Relaxed structures from a DFT study of these cases:
- the reaction Ga* + F* + HBr(g) → GaBr* + HF(g) at a top Ga atom (originally bonded to 3 N and 3 F) on GaN(0001), with three F for every four top Ga atoms
- the reaction Ga* + F* + SiBr4(g) → GaBr* + SiFBr3(g) at a top Ga atom (originally bonded to 3 N and 3 F) on GaN(0001), with three F for every four top Ga atoms
- a top Ga atom (originally bonded to 3 N and 3 F) carrying 1 Br (the surface has 1 F fewer) on GaN(0001), with three F for every four top Ga atoms

They can include metastable forms and reference structures, such as a clean host or a free molecule. Learned potentials proposed many of the starting structures, and made any amorphous part.

A slab (BrF11Ga64H12N64), relaxed in r2SCAN+rVV10 with the first 76 atoms held:
152
Lattice="12.7081 0 0 -6.3541 11.0056 0 0 0 30" pbc="T T F"
H 1.577 0.924 6
H 4.777 0.924 6
H 7.931 0.924 6
H 11.131 0.924 6
H 0 3.655 6
H 6.354 3.655 6
H -1.6 6.427 6
H 1.6 6.427 6
H 4.754 6.427 6
H 7.954 6.427 6
H -3.177 9.158 6
H 3.177 9.158 6
N 1.592 0.915 7.02
N 4.763 0.915 7.02
N 7.946 0.915 7.02
N 11.117 0.915 7.02
N 0 3.672 7.02
N 3.177 3.668 6.953
N 6.354 3.672 7.02
N 9.531 3.668 6.953
N -1.585 6.418 7.02
N 1.586 6.418 7.02
N 4.769 6.418 7.02
N 7.94 6.418 7.02
N -3.177 9.175 7.02
N 0 9.171 6.953
N 3.177 9.175 7.02
N 6.354 9.171 6.953
Ga 0 1.834 7.64
Ga 6.354 1.834 7.64
Ga 3.177 1.913 7.603
Ga 9.531 1.913 7.603
Ga -1.657 4.546 7.603
Ga 1.657 4.546 7.603
Ga 4.697 4.546 7.603
Ga 8.011 4.546 7.603
Ga -3.177 7.337 7.64
Ga 3.177 7.337 7.64
Ga 0 7.416 7.603
Ga 6.354 7.416 7.603
Ga -4.834 10.049 7.603
Ga -1.52 10.049 7.603
Ga 1.52 10.049 7.603
Ga 4.834 10.049 7.603
N 0 1.834 9.559
N 3.177 1.834 9.559
N 6.354 1.834 9.559
N 9.531 1.834 9.559
N -1.589 4.586 9.559
N 1.589 4.586 9.559
N 4.766 4.586 9.559
N 7.943 4.586 9.559
N -3.177 7.337 9.559
N 0 7.337 9.559
N 3.177 7.337 9.559
N 6.354 7.337 9.559
N -4.766 10.088 9.559
N -1.589 10.088 9.559
N 1.589 10.088 9.559
N 4.766 10.088 9.559
Ga 1.589 0.917 10.197
Ga 4.766 0.917 10.197
Ga 7.943 0.917 10.197
Ga 11.12 0.917 10.197
Ga 0 3.668 10.197
Ga 3.177 3.668 10.197
Ga 6.354 3.668 10.197
Ga 9.531 3.668 10.197
Ga -1.589 6.42 10.197
Ga 1.588 6.42 10.197
Ga 4.765 6.42 10.197
Ga 7.943 6.42 10.197
Ga -3.177 9.171 10.197
Ga 0 9.171 10.197
Ga 3.177 9.171 10.197
Ga 6.354 9.171 10.197
N 7.946 0.934 12.112
N 11.104 0.902 12.124
N -0.004 3.666 12.107
N 6.35 3.691 12.139
N -1.597 6.406 12.139
N 1.599 6.428 12.115
N 4.753 6.441 12.147
N -0.019 9.176 12.107
N 3.172 9.155 12.113
N 6.37 9.178 12.144
N 1.612 0.921 12.174
N 4.757 0.923 12.169
N 3.19 3.654 12.164
N 9.526 3.65 12.156
N 7.969 6.414 12.153
N -3.187 9.166 12.177
Ga -0.016 1.83 12.728
Ga 1.586 4.594 12.738
Ga 0.006 7.34 12.728
Ga 1.584 10.094 12.701
Ga 9.528 1.815 12.818
Ga 6.369 1.851 12.76
Ga -1.588 4.561 12.774
Ga 4.764 4.613 12.803
Ga 7.947 4.578 12.816
Ga -3.159 7.331 12.836
Ga 3.155 7.349 12.828
Ga 6.369 7.335 12.77
Ga -1.585 10.083 12.8
Ga 4.753 10.065 12.761
Ga 3.187 1.842 12.886
Ga -4.773 10.097 12.851
N -0.082 1.848 14.616
N 1.559 4.607 14.631
N 0.009 7.356 14.629
N 1.568 10.095 14.576
N 6.415 1.878 14.669
N -1.576 4.53 14.732
N 6.395 7.328 14.695
N 4.725 10.026 14.681
N 9.527 1.782 14.793
N 7.954 4.565 14.781
N 4.764 4.66 14.761
N -3.104 7.313 14.833
N 3.118 7.369 14.79
N -1.559 10.067 14.761
N -4.795 10.113 14.856
N 3.214 1.848 14.989
Ga 11.134 0.819 15.338
Ga 0.062 3.643 15.301
Ga -1.453 6.35 15.277
Ga 0.094 9.153 15.297
Ga 7.928 0.811 15.384
Ga 4.93 0.89 15.358
Ga 9.541 3.625 15.384
Ga 6.332 3.679 15.359
Ga 3.129 3.815 15.421
Ga 7.968 6.406 15.389
Ga 4.741 6.512 15.363
Ga -3.162 9.184 15.419
Ga 3.077 9.235 15.423
Ga 6.284 9.152 15.367
Ga 1.428 1.011 15.462
Ga 1.532 6.395 15.456
F 6.383 0.246 16.641
F -0.058 5.775 16.642
F 12.489 0.328 16.683
F 1.176 2.78 16.673
F 2.911 5.26 16.718
F 1.302 8.441 16.657
F 2.973 10.8 16.651
F 5.84 3.333 17.037
F 9.823 3.512 17.126
F 7.873 6.441 17.147
F -3.049 9.432 17.166
Br 5.043 8.094 17.373

A slab (BrF11Ga64H12N64), relaxed in r2SCAN+rVV10 with the first 76 atoms held:
152
Lattice="12.7081 0 0 -6.3541 11.0056 0 0 0 30" pbc="T T F"
H 1.577 0.924 6
H 4.777 0.924 6
H 7.931 0.924 6
H 11.131 0.924 6
H 0 3.655 6
H 6.354 3.655 6
H -1.6 6.427 6
H 1.6 6.427 6
H 4.754 6.427 6
H 7.954 6.427 6
H -3.177 9.158 6
H 3.177 9.158 6
N 1.592 0.915 7.02
N 4.763 0.915 7.02
N 7.946 0.915 7.02
N 11.117 0.915 7.02
N 0 3.672 7.02
N 3.177 3.668 6.953
N 6.354 3.672 7.02
N 9.531 3.668 6.953
N -1.585 6.418 7.02
N 1.586 6.418 7.02
N 4.769 6.418 7.02
N 7.94 6.418 7.02
N -3.177 9.175 7.02
N 0 9.171 6.953
N 3.177 9.175 7.02
N 6.354 9.171 6.953
Ga 0 1.834 7.64
Ga 6.354 1.834 7.64
Ga 3.177 1.913 7.603
Ga 9.531 1.913 7.603
Ga -1.657 4.546 7.603
Ga 1.657 4.546 7.603
Ga 4.697 4.546 7.603
Ga 8.011 4.546 7.603
Ga -3.177 7.337 7.64
Ga 3.177 7.337 7.64
Ga 0 7.416 7.603
Ga 6.354 7.416 7.603
Ga -4.834 10.049 7.603
Ga -1.52 10.049 7.603
Ga 1.52 10.049 7.603
Ga 4.834 10.049 7.603
N 0 1.834 9.559
N 3.177 1.834 9.559
N 6.354 1.834 9.559
N 9.531 1.834 9.559
N -1.589 4.586 9.559
N 1.589 4.586 9.559
N 4.766 4.586 9.559
N 7.943 4.586 9.559
N -3.177 7.337 9.559
N 0 7.337 9.559
N 3.177 7.337 9.559
N 6.354 7.337 9.559
N -4.766 10.088 9.559
N -1.589 10.088 9.559
N 1.589 10.088 9.559
N 4.766 10.088 9.559
Ga 1.589 0.917 10.197
Ga 4.766 0.917 10.197
Ga 7.943 0.917 10.197
Ga 11.12 0.917 10.197
Ga 0 3.668 10.197
Ga 3.177 3.668 10.197
Ga 6.354 3.668 10.197
Ga 9.531 3.668 10.197
Ga -1.589 6.42 10.197
Ga 1.588 6.42 10.197
Ga 4.765 6.42 10.197
Ga 7.943 6.42 10.197
Ga -3.177 9.171 10.197
Ga 0 9.171 10.197
Ga 3.177 9.171 10.197
Ga 6.354 9.171 10.197
N 7.953 0.899 12.147
N 11.136 0.93 12.142
N 6.374 3.649 12.138
N -1.607 6.424 12.139
N 1.586 6.403 12.106
N 4.78 6.418 12.112
N -3.18 9.165 12.108
N 0.01 9.175 12.116
N 3.163 9.172 12.113
N 6.33 9.164 12.125
N 1.601 0.939 12.174
N 4.761 0.936 12.162
N -0.007 3.66 12.177
N 3.176 3.656 12.171
N 9.537 3.693 12.155
N 7.927 6.425 12.154
Ga 0.006 7.341 12.729
Ga 3.181 7.331 12.707
Ga -4.779 10.076 12.724
Ga -1.583 10.081 12.738
Ga 6.377 1.818 12.809
Ga 9.537 1.849 12.769
Ga -1.585 4.605 12.83
Ga 1.587 4.592 12.802
Ga 4.787 4.589 12.752
Ga 7.938 4.592 12.816
Ga -3.198 7.349 12.781
Ga 6.336 7.344 12.817
Ga 1.588 10.063 12.822
Ga 4.74 10.089 12.761
Ga 0.004 1.825 12.856
Ga 3.188 1.839 12.886
N 0.024 7.334 14.63
N 3.175 7.317 14.581
N -4.798 10.011 14.614
N -1.587 10.051 14.631
N 9.543 1.874 14.695
N 4.835 4.615 14.661
N -3.219 7.375 14.738
N 4.691 10.088 14.679
N 6.417 1.793 14.765
N 1.586 4.623 14.763
N 7.93 4.604 14.781
N -1.574 4.663 14.829
N 6.309 7.358 14.791
N 1.587 10.021 14.786
N 0.005 1.8 14.86
N 3.207 1.858 14.989
Ga 1.622 6.511 15.302
Ga -1.579 6.573 15.28
Ga -3.172 9.239 15.299
Ga 6.271 9.23 15.341
Ga 4.866 0.799 15.422
Ga 8.01 0.848 15.362
Ga 11.067 0.868 15.368
Ga 6.35 3.643 15.357
Ga 0.018 3.68 15.419
Ga 9.532 3.697 15.386
Ga 3.238 3.824 15.357
Ga 7.91 6.448 15.387
Ga 4.671 6.456 15.379
Ga 3.182 9.055 15.423
Ga 1.586 0.732 15.46
Ga -0.051 9.135 15.455
F 3.415 5.403 16.64
F -1.375 8.061 16.645
F 4.504 8.198 16.647
F 1.616 7.912 16.66
F -3.356 10.63 16.673
F 6.531 10.657 16.683
F -0.341 10.886 16.716
F 5.784 3.386 17.03
F 9.517 3.597 17.144
F 7.941 6.735 17.13
F 0.281 3.673 17.168
Br 9.527 0.318 17.373

A slab (BrF11Ga64H12N64), relaxed in r2SCAN+rVV10 with the first 76 atoms held:
152
Lattice="12.7081 0 0 -6.3541 11.0056 0 0 0 30" pbc="T T F"
H 1.577 0.924 6
H 4.777 0.924 6
H 7.931 0.924 6
H 11.131 0.924 6
H 0 3.655 6
H 6.354 3.655 6
H -1.6 6.427 6
H 1.6 6.427 6
H 4.754 6.427 6
H 7.954 6.427 6
H -3.177 9.158 6
H 3.177 9.158 6
N 1.592 0.915 7.02
N 4.763 0.915 7.02
N 7.946 0.915 7.02
N 11.117 0.915 7.02
N 0 3.672 7.02
N 3.177 3.668 6.953
N 6.354 3.672 7.02
N 9.531 3.668 6.953
N -1.585 6.418 7.02
N 1.586 6.418 7.02
N 4.769 6.418 7.02
N 7.94 6.418 7.02
N -3.177 9.175 7.02
N 0 9.171 6.953
N 3.177 9.175 7.02
N 6.354 9.171 6.953
Ga 0 1.834 7.64
Ga 6.354 1.834 7.64
Ga 3.177 1.913 7.603
Ga 9.531 1.913 7.603
Ga -1.657 4.546 7.603
Ga 1.657 4.546 7.603
Ga 4.697 4.546 7.603
Ga 8.011 4.546 7.603
Ga -3.177 7.337 7.64
Ga 3.177 7.337 7.64
Ga 0 7.416 7.603
Ga 6.354 7.416 7.603
Ga -4.834 10.049 7.603
Ga -1.52 10.049 7.603
Ga 1.52 10.049 7.603
Ga 4.834 10.049 7.603
N 0 1.834 9.559
N 3.177 1.834 9.559
N 6.354 1.834 9.559
N 9.531 1.834 9.559
N -1.589 4.586 9.559
N 1.589 4.586 9.559
N 4.766 4.586 9.559
N 7.943 4.586 9.559
N -3.177 7.337 9.559
N 0 7.337 9.559
N 3.177 7.337 9.559
N 6.354 7.337 9.559
N -4.766 10.088 9.559
N -1.589 10.088 9.559
N 1.589 10.088 9.559
N 4.766 10.088 9.559
Ga 1.589 0.917 10.197
Ga 4.766 0.917 10.197
Ga 7.943 0.917 10.197
Ga 11.12 0.917 10.197
Ga 0 3.668 10.197
Ga 3.177 3.668 10.197
Ga 6.354 3.668 10.197
Ga 9.531 3.668 10.197
Ga -1.589 6.42 10.197
Ga 1.588 6.42 10.197
Ga 4.765 6.42 10.197
Ga 7.943 6.42 10.197
Ga -3.177 9.171 10.197
Ga 0 9.171 10.197
Ga 3.177 9.171 10.197
Ga 6.354 9.171 10.197
N 7.946 0.934 12.112
N 11.104 0.902 12.123
N -0.004 3.665 12.107
N 6.35 3.692 12.139
N -1.596 6.406 12.14
N 1.599 6.427 12.115
N 4.753 6.44 12.147
N -0.018 9.176 12.107
N 3.173 9.155 12.113
N 6.37 9.177 12.144
N 1.612 0.92 12.174
N 4.757 0.923 12.169
N 3.19 3.654 12.164
N 9.526 3.651 12.155
N 7.969 6.414 12.153
N -3.187 9.166 12.177
Ga -0.017 1.829 12.73
Ga 1.585 4.593 12.737
Ga 0.006 7.34 12.729
Ga 1.585 10.094 12.701
Ga 9.528 1.816 12.817
Ga 6.369 1.851 12.76
Ga -1.588 4.562 12.775
Ga 4.763 4.613 12.804
Ga 7.947 4.579 12.816
Ga -3.158 7.331 12.837
Ga 3.155 7.349 12.827
Ga 6.369 7.334 12.77
Ga -4.773 10.096 12.85
Ga -1.584 10.083 12.8
Ga 4.753 10.065 12.762
Ga 3.187 1.841 12.886
N -0.083 1.845 14.618
N 1.558 4.606 14.63
N 0.011 7.358 14.631
N 1.57 10.097 14.576
N 6.414 1.879 14.669
N -1.575 4.531 14.732
N 6.394 7.327 14.696
N 4.724 10.025 14.681
N 9.527 1.785 14.791
N 7.954 4.567 14.78
N 4.762 4.659 14.762
N -3.103 7.312 14.834
N 3.118 7.369 14.789
N -1.559 10.066 14.76
N -4.795 10.111 14.855
N 3.213 1.846 14.99
Ga 11.131 0.817 15.342
Ga 0.061 3.641 15.3
Ga -1.451 6.351 15.279
Ga 0.095 9.156 15.298
Ga 7.929 0.815 15.38
Ga 4.931 0.888 15.36
Ga 9.541 3.627 15.383
Ga 6.332 3.68 15.359
Ga 3.126 3.813 15.42
Ga 7.967 6.406 15.39
Ga 4.739 6.51 15.364
Ga -3.161 9.183 15.418
Ga 3.076 9.233 15.425
Ga 6.284 9.151 15.366
Ga 1.428 1.007 15.461
Ga 1.533 6.393 15.453
F 6.376 0.246 16.641
F -0.058 5.78 16.643
F 2.984 10.811 16.648
F 12.495 0.326 16.684
F 1.176 2.787 16.673
F 2.909 5.264 16.715
F 1.31 8.452 16.657
F 5.848 3.339 17.039
F 9.815 3.515 17.126
F 7.87 6.443 17.147
F -3.043 9.435 17.165
Br 5.036 8.096 17.373
